First-principles data

According to binary-encounter-Bethe (BEB) theory on Hartree-Fock orbitals with an ωB97M-V threshold, gaseous RhF2 (name: rhodium difluoride) (remark: not checked against measurements; Hartree-Fock's electronic state may differ from DFT's) has a Maxwellian electron-impact ionization rate coefficient at Te = 2 eV of 3.6e-17 m³/s, a Maxwellian electron-impact ionization rate coefficient at Te = 3 eV of 4.4e-16 m³/s, a Maxwellian electron-impact ionization rate coefficient at Te = 5 eV of 4.2e-15 m³/s and a Maxwellian electron-impact ionization rate coefficient at Te = 10 eV of 2.9e-14 m³/s.